Computed values

With r²SCAN, we obtain for a sheet of SnPtSe2S2 a mixing enthalpy ΔH_mix with respect to SnPtSe4 and SnPtS4 in the same 2D structure of -11.12 meV per atom.
Calculations on an ultrathin sheet of SnPtSeS3 with WC (remark: doubtful: it includes the strain energy of another functional's geometry) yield a mixing enthalpy ΔH_mix with respect to SnPtSe4 and SnPtS4 in the same 2D structure of 3.011 meV per atom.